Task: estimate the HISS result for one excess H₂O, molecular or hydrolysed into two hydroxyls, in a-GaZnO (Ga:Zn = 5:1) (at a site beside a void where it rests at charge 0 as a whole molecule, with O bonded to Ga at 2.14 Å) (remark: a learned potential made the glass; not checked against measurements, and a related check on crystals missed; one site in one model).
Answer: reaction energy for dissociation of the molecule into two hydroxyls -0.12 eV

Q: What does HISS give for one excess H2O in molecular or dissociated (2 OH) form in a-InGaZnO (In/Ga/Zn = 1/1/4) (averaged over sites lining the voids) (remark: a learned potential made the glass; not checked against measurements, and a related check on crystals missed)?
A: The reaction energy for dissociation of the molecule into two hydroxyls is -0.71 eV.